[PBE] IrMn3N (space group P-4m2, tetragonal), uniaxially strained by -2.4% along [100], zero transverse strain: density of states N(E) averaged over approximately E_F ± 0.4 eV = 0.657 states/eV per atom, largest atomic spin magnetic moment = 2.646 μB, elastic strain energy = 7.938 meV atom⁻¹, tension-positive uniaxial stress = -9.206 GPa